Simulation summary

* Mg2Ga3 (space group P4/mbm): r2SCAN interband imaginary permittivity ε″ at 3 eV 9.4, interband imaginary permittivity ε″ at 5 eV 3.3
* Rb3Ir2H9 (space group No. 194): r2SCAN distance between the nearest iridium and hydrogen atoms 1.61 angstrom, distance between the nearest rubidium and hydrogen atoms 2.96 angstrom